NbTaN (P3m1, #156), uniaxial [0001] strain of -1%
functional: PBEsol
density of states within about 0.2 eV of the Fermi level: 0.362 states/eV per atom
mean Fermi velocity: 6.558 10⁵ m/s
energy relative to the unstrained cell: 1.559 meV/atom
uniaxial stress, positive in tension: -3.166 GPa

Ni₃S₂ (R32, #155), uniaxial [11-20] strain of -0.8%
functional: PBEsol
density of states within about 0.2 eV of the Fermi level: 0.385 states/eV per atom
energy relative to the unstrained cell: 0.433 meV/atom
uniaxial stress, positive in tension: -1.290 GPa

CoMn₃N (R3m, #160)
functional: LDA
density of states within about 0.2 eV of the Fermi level: 1.480 states/eV per atom
largest spin moment on one atom: 0.002 μB

MoReSe4, sheet, on the lattice of MoReS4
functional: r2SCAN
density of states within about 0.2 eV of the Fermi level: 0.364 states/eV per atom

PtPdGeSi (P21/m), +1% biaxial strain in the (100) plane
functional: r2SCAN
density of states within about 0.2 eV of the Fermi level: 0.270 states/eV per atom
energy relative to the unstrained cell: 2.261 meV/atom
mean in-plane stress, positive in tension: 2.349 GPa

ZrTe₂ (P-3m1, #164)
functional: PBEsol
density of states within about 0.2 eV of the Fermi level: 0.342 states/eV per atom
mean Fermi velocity: 5.419 10⁵ m/s

Ni₂LaGe₂ (I4/mmm, #139), under an applied pressure of 8 GPa
functional: PBE
density of states within about 0.2 eV of the Fermi level: 0.742 states/eV per atom

Sn2STe3 (P3m1)
functional: r²SCAN+rVV10
density of states within about 0.2 eV of the Fermi level: 0.480 states/eV per atom

Ir₂TiZn (Fm-3m, #225)
functional: r2SCAN
remark: doubtful
density of states within about 0.2 eV of the Fermi level: 0.084 states/eV per atom

CsCl-type MgLa
functional: r2SCAN
density of states within about 0.2 eV of the Fermi level: 1.015 states/eV per atom
mean Fermi velocity: 3.472 10⁵ m/s
shear modulus (Hill average): 21.13 GPa
Young's modulus (Hill average): 52.70 GPa
elastic constant C11: 46.38 GPa
elastic constant C12: 28.90 GPa

beta-In₂Se₃ (R-3m, #166), lattice fixed to that of Sb₂Se₃
functional: LDA
remark: doubtful
density of states within about 0.2 eV of the Fermi level: 0.112 states/eV per atom

InHfMgC (P-6m2, #187)
functional: rev-vdW-DF2
density of states within about 0.2 eV of the Fermi level: 0.281 states/eV per atom

Pb₂Ca (P6₃/mmc, #194)
functional: LDA
density of states within about 0.2 eV of the Fermi level: 0.432 states/eV per atom

PtTiSi₂ (Pmn2₁, #31), -3% biaxial strain parallel to (100)
functional: r2SCAN
density of states within about 0.2 eV of the Fermi level: 0.439 states/eV per atom

As₃Se₂S (P-3m1, #164), under an applied pressure of 20 GPa
functional: r2SCAN
density of states within about 0.2 eV of the Fermi level: 0.400 states/eV per atom

Ti₂SiGe (Pmmm, #47), biaxially strained by +1% in the (001) plane, cell otherwise fixed
functional: PBE
density of states within about 0.2 eV of the Fermi level: 0.619 states/eV per atom
energy relative to the unstrained cell: 3.043 meV/atom
mean in-plane stress, positive in tension: 3.114 GPa

MnAs (P6₃/mmc, #194), lattice fixed to that of MnSb
functional: r2SCAN
density of states within about 0.2 eV of the Fermi level: 0.302 states/eV per atom
mean Fermi velocity: 6.386 10⁵ m/s
spin polarisation near the Fermi level: 57.75 %
largest spin moment on one atom: 4.165 μB
lab value: unstrained MnAs (NiAs type, P63/mmc): ordered moment = 3.5 μB (powder, for Mn, 130 K, magnetic form factor extrapolated to zero scattering vector, neutron diffraction)

InAg₂ (P6₃/mmc, #194)
functional: LAK
density of states within about 0.2 eV of the Fermi level: 0.235 states/eV per atom

Cu₃Al (Pmm2, #25)
functional: rSCAN
density of states within about 0.2 eV of the Fermi level: 0.266 states/eV per atom

FeGaBa₂O₄F₂ (I4/mmm, #139), lattice fixed to that of Ba₂ScGaO₄F₂
functional: LDA
remark: doubtful
density of states within about 0.2 eV of the Fermi level: 0.278 states/eV per atom
spin polarisation near the Fermi level: -61.92 %

hexagonal close-packed Sr
functional: rev-vdW-DF2
density of states within about 0.2 eV of the Fermi level: 1.223 states/eV per atom
shear modulus (Hill average): 6.61 GPa
Young's modulus (Hill average): 16.70 GPa
energy relative to the fcc structure: 9.26 meV/atom
Poisson's ratio (Hill average): 0.264
longitudinal speed of sound in a polycrystal: 2.799 km/s
lab value: Sr (fcc, Fm-3m): shear modulus = 6.1 GPa, Young's modulus = 16 GPa, Poisson's ratio = 0.28 (polycrystal, derived from measured elastic moduli); Sr (α (Cu type, fcc), Fm-3m): longitudinal speed of sound = 2780 m/s, or 2.78 km/s

CsCl-type CoZr
functional: PBEsol
density of states within about 0.2 eV of the Fermi level: 1.162 states/eV per atom
mean Fermi velocity: 3.848 10⁵ m/s
spin polarisation near the Fermi level: -10.95 %
largest spin moment on one atom: 0.476 μB

CaCuO2 (P4/mmm)
functional: PBE
density of states within about 0.2 eV of the Fermi level: 0.181 states/eV per atom
mean Fermi velocity: 6.585 10⁵ m/s

hexagonal close-packed Zn
functional: PBEsol
density of states within about 0.2 eV of the Fermi level: 0.180 states/eV per atom
mean Fermi velocity: 14.65 10⁵ m/s